HSE06 run on Y₄SiPSe₂ (#10) finished: elastic Debye temperature θD = 376.9 K
PBEsol run on GaPtCoMn (#216) finished: elastic Debye temperature θD = 344.7 K
PBEsol run on KRb₂OCl (#63) finished: elastic Debye temperature θD = 186.9 K
PBEsol run on HgCdBeS₃ (#156) finished: elastic Debye temperature θD = 231.7 K
SevenNet-l3i5 (machine-learned potential) run on Au₂Pt₃Fe (#12) finished: elastic Debye temperature θD = 213.1 K
PET-MAD-S 1.6 (machine-learned potential) run on Cd₂SrBaSb₂Br₂ (#10) finished: elastic Debye temperature θD = 163.1 K
PBEsol run on Cs2MgSnTe4 (I-42m) finished: elastic Debye temperature θD = 131.3 K
MACE-MPA-0 (machine-learned potential) run on PtRu₂W (#63) finished: elastic Debye temperature θD = 420.8 K